Computed values

Crystal & Space group & Functional & Shear modulus [GPa] & Young's modulus [GPa] & Poisson ratio & Density [g/cm³] & Hydrostatic bulk modulus [GPa] & Universal anisotropy index \\
\hline
Ba$_3$MgGe$_2$O$_8$ & P$\bar{3}$m1 & DFT (r2SCAN) & 52.2 & 132 & 0.27 & 5.61 & 94.0 & 0.57 \\